DFT results

| formula | space group | system | method | remark | result |
|---|---|---|---|---|---|
| ordered Ba$_{0.5}$Sr$_{0.5}$TiO$_3$ | Fm$\bar{3}$m | uniaxial [110] strain of -1% | PET-OMAD-S (machine-learned potential) | - | strain energy 1.064 meV per atom; uniaxial stress (tension positive) -2.826 GPa |
| tetragonal lead titanium oxide | P4mm | +2.4% biaxial strain parallel to (001), zero out-of-plane strain | DFT-PBEsol | - | strain energy 13.89 meV per atom; average of the two in-plane principal stresses (tension taken as positive) 7.311 GPa |
| ordered InTe$_{0.25}$Se$_{0.375}$S$_{0.375}$ | Pm | (001)-plane biaxial strain: +1.5% | PBE+D3(BJ) | - | strain energy 2.551 meV per atom; average of the two in-plane principal stresses (tension taken as positive) 1.065 GPa |
| C | Fd-3m | -1.5% biaxial strain in the (001) plane | LCBOP (force field) | - | strain energy 9.392 meV per atom; average of the two in-plane principal stresses (tension taken as positive) -17.93 GPa |
| FeBi$_2$Se$_4$ | - | 2D slab, biaxial in-plane strain ε = +6% | MACE-MPA-0 (machine-learned potential) | - | strain energy 44.28 meV per atom; mean normal membrane stress (tension positive) 5.404 N/m |
| BCTSe | Ama2 | (001)-plane biaxial strain: -1% | DFT-PBE | - | strain energy 1.377 meV per atom; average of the two in-plane principal stresses (tension taken as positive) -0.744 GPa |
| copper(II) oxide | P4$_2$/mmc | uniaxial [100] strain of +1% | PET-OMat-S (machine-learned potential) | - | strain energy 0.561 meV per atom; uniaxial stress (tension positive) 1.559 GPa |
| Cu2PbSnTe4 | I-4 | +1.6% biaxial strain in the (100) plane | SevenNet-0 (machine-learned potential) | - | strain energy 1.307 meV per atom; average of the two in-plane principal stresses (tension taken as positive) 0.394 GPa |
| BaIn$_2$ | P4/nmm | uniaxial [110] strain of -4.5% | PET-OMAD-S (machine-learned potential) | - | strain energy 9.942 meV per atom; uniaxial stress (tension positive) -2.264 GPa |
| ordered AlP$_{0.25}$As$_{0.5}$Sb$_{0.25}$ | Pmm2 | (001)-plane biaxial strain: +3% | DFT-PBEsol | - | strain energy 12.70 meV per atom; average of the two in-plane principal stresses (tension taken as positive) 2.793 GPa |
| ordered Cd$_{0.5}$Hg$_{0.5}$S | Cm | uniaxial [100] strain of +0.5% | DFT-PBEsol | - | strain energy 0.076 meV per atom; uniaxial stress (tension positive) 0.240 GPa |
| WC-type niobium mononitride | - | uniaxial [1$\bar{1}$00] strain of +2% | PET-MAD-S 1.6 (machine-learned potential) | - | strain energy 5.755 meV per atom; uniaxial stress (tension positive) 8.413 GPa |
| wurtzite indium(III) nitride | - | (0001)-plane biaxial strain: +0.75% | DFT-PBEsol | - | strain energy 1.233 meV per atom; average of the two in-plane principal stresses (tension taken as positive) 1.819 GPa |
| rock-salt lead(II) telluride | - | (001)-plane biaxial strain: -1% | DFT-PBEsol | - | strain energy 2.852 meV per atom; average of the two in-plane principal stresses (tension taken as positive) -1.392 GPa |
| Co$_2$PdNi$_4$ | R$\bar{3}$m | (0001)-plane biaxial strain: -1.2% | PET-OMat-S (machine-learned potential) | - | strain energy 4.383 meV per atom; average of the two in-plane principal stresses (tension taken as positive) -5.184 GPa |
| ordered SnS$_{0.5}$Se$_{0.5}$ | - | 2D slab, uniaxial Δa/a$_0$ = -1.2%, with a the shortest lattice vector | rev-vdW-DF2 | - | strain energy 0.722 meV per atom; 2D uniaxial stress σ (positive in tension) -0.412 N/m |
| Zn$_2$Cd$_4$SeTe$_5$ | Pmm2 | (010)-plane biaxial strain: +1.6% | SevenNet-0+D3(BJ) (machine-learned potential) | - | strain energy 2.867 meV per atom; average of the two in-plane principal stresses (tension taken as positive) 0.912 GPa |
| InBSb$_2$ | P$\bar{4}$m2 | (001)-plane biaxial strain: +2% | DFT-r2SCAN | - | strain energy 6.186 meV per atom; average of the two in-plane principal stresses (tension taken as positive) 1.923 GPa |
| ordered Mg$_{0.2}$Zn$_{0.8}$O | R3m | (0001)-plane biaxial strain: -1.5% | MACE-MPA-0 (machine-learned potential) | - | strain energy 4.232 meV per atom; average of the two in-plane principal stresses (tension taken as positive) -3.697 GPa |
| trigonal Te | P3121 | +0.75% biaxial strain in the (10-10) plane | DFT-PBEsol | - | strain energy 0.753 meV per atom; average of the two in-plane principal stresses (tension taken as positive) 0.483 GPa |
| 413 MAX phase Ti$_4$AlN$_3$ | - | uniaxial [11$\bar{2}$0] strain of -2.4% | GFN1-xTB (tight binding) | - | strain energy 4.861 meV per atom; uniaxial stress (tension positive) -6.559 GPa |
| Mn6IrPt | P-6m2 | +0.5% biaxial strain in the (0001) plane | DFT-r2SCAN | doubtful: it includes the strain energy of another functional's geometry | strain energy 4.145 meV per atom |
| ordered W$_{0.5}$Mo$_{0.5}$S$_{0.5}$Se$_{1.5}$ | P3m1 | uniaxial [11$\bar{2}$0] strain of -0.8% | MACE-MPA-0+D3(BJ) (machine-learned potential) | - | strain energy 0.815 meV per atom; uniaxial stress (tension positive) -1.673 GPa |
| TlGaPAs | Pmm2 | +0.75% biaxial strain in the (001) plane | MACE-MPA-0 (machine-learned potential) | - | strain energy 0.513 meV per atom; average of the two in-plane principal stresses (tension taken as positive) 0.421 GPa |